First-principles data

compound  system  method  CBM depth below vacuum [eV]
AlCl3 (aluminum trichloride)  2D form, -2% biaxial strain in its plane  HSE06@PBE  1.69
Pt2Se3S  sheet  HSE06@PBE  4.22